Simulation summary

compound & space group & system & functional & remark & result \\
\hline
θ-Al2O3 & C2/m & Si on Al's site next to a vacancy of O, charge 0, spin 1/2, on the Al site with 4 O at a mean 1.77 Å and the O site with 3 Al at a mean 1.79 Å, about C1 symmetry, nucleus: Si with 3 O at 1.70 to 1.75 Å and 1 Al at 2.45 Å, part of the defect, 3.27 Å from the atom with the most spin & DD-PBE0 on HSE06 geometries & - & Voronoi spin population of the atom 0.152 electrons \\
gaseous Cp & - & name: cyclopentadienyl radical & binary-encounter-Bethe (BEB) theory on G0W0 levels//ωB97X-D3(BJ) & not checked against measurements & k$_{iz}$ (Maxwellian, T$_{e}$ = 2 eV) 5e-16 m³/s; k$_{iz}$ (Maxwellian, T$_{e}$ = 3 eV) 3.3e-15 m³/s; k$_{iz}$ (Maxwellian, T$_{e}$ = 5 eV) 1.8e-14 m³/s; k$_{iz}$ (Maxwellian, T$_{e}$ = 10 eV) 8.8e-14 m³/s \\
wurtzite aluminum nitride & No. 186 & Ni at the Al position, defects with charge -1 and 2 unpaired electrons, no phonon scattering by free carriers, mean over crystal directions & r²SCAN + T-matrix and Boltzmann transport & this method missed its lab check on dopants that give free carriers; the defect's scattering is probably a little low; leaves out scattering by the defect's spin or reorientation & κ$_{L}$ at 300 K with 1 × 10¹⁷ defects/cm³ 343 W/(m·K); k$_{L}$ (300 K, defect conc. 1e18 cm⁻³) 330 W/(m·K); lattice thermal conductivity at 300 K for a defect concentration of 1 × 10¹⁹ cm⁻³ 264 W/(m·K); phonon thermal conductivity at 300 K and a defect density of 1 × 10²⁰ cm⁻³ 133 W/(m·K); phonon thermal conductivity at 300 K and a defect density of 1 × 10²¹ cm⁻³ 41.5 W/(m·K) \\
amorphous 4:1:1 indium-gallium-zinc oxide & - & In atom (bonded to 6 O; 3.07 Å from the defect) at an O vacancy (charge +2; the missing O was bonded to 4 In; nearest metals In at 2.2 Å, In at 2.5 Å, In at 2.5 Å, In at 2.6 Å and In at 3.1 Å) & LAK on r²SCAN geometries & such values missed their lab check, which had only other elements; a learned potential made the glass & ¹¹⁵In NMR quadrupolar coupling parameter C_Q -153 MHz \\
monoclinic HfO2 & P21/c & Nb on Hf's site next to Sr on Hf's site, charge -2, spin 1/2, about C1 symmetry, nucleus: O with 1 Hf at 1.98 Å, 1 Nb at 1.99 Å and 1 Sr at 2.43 Å, 1.99 Å from the atom with the most spin & r²SCAN on HSE06 geometries & in a test radical the isotropic part was over 25% off the all-electron value & isotropic ¹⁷O HFCC -0.46 MHz; anisotropic ¹⁷O hyperfine coupling constant b (A∥ = a + 2b) -4.82 MHz \\
amorphous 3:2:1 indium-gallium-zinc oxide & - & Zn atom (bonded to 3 O; to 4 O without the defect; 2.70 Å from the defect) at an O vacancy holding one H (charge -1; as H on metal; the missing O was bonded to 1 In, 1 Ga and 2 Zn; nearest metals Ga at 1.8 Å, Zn at 2.1 Å, In at 2.4 Å, Zn at 2.7 Å and Ga at 3.2 Å) & r²SCAN & not checked against measurements; a learned potential made the glass; it may ionize in a larger cell; metals trap two of the electrons, and in HSE06 such forms are almost never as stable as charge +1; without the cell's charged background, about 0.2 eV higher per unit of positive charge; with the core hole its sign may differ & Zn 1s binding energy shift without final-state effects, relative to the Zn average in the defect-free film 0.65 eV; initial-state zinc 1s core-electron binding energy minus that of the same atom without the defect 0.75 eV \\
Q³ α-cristobalite SiO$_{2}$(101) surface (4.9 SiOH nm⁻²) & - & band of the antisymmetric Mo-N stretch of N bonded to two C and Mo (mixed with the symmetric N-C stretch of CH3 bonded to N; rock of CH3 bonded to N; one mode per cell) at the reacting site after the step O-Mo(NMe2)3* → O-MoH(NMe2)2* + MeN=CH2 (earlier: Mo(NMe2)4 binds at O-H and loses NMe2 as HNMe2), computational cell 1.6 nm² in area & GGA-PBEsol & not checked against measurements; the product may have lower forms; rough, from few k-points & in-plane IR intensity per cell (x + y) 5.8 km/mol \\
bixbyite yttrium oxide & - & Zn at the Y position, charge -2, spin 1/2, on the Y site with 6 O at a mean 2.28 Å, about C1 symmetry, nucleus: O with 1 Zn at 2.01 Å and 3 Y at 2.23 to 2.29 Å, 2.01 Å from the atom with the most spin & r²SCAN on HSE06 geometries & this charge is never the stable one; in a test radical the isotropic part was over 25% off the all-electron value & isotropic ¹⁷O HFCC -60.1 MHz; anisotropic ¹⁷O hyperfine coupling constant b (A∥ = a + 2b) -10.2 MHz \\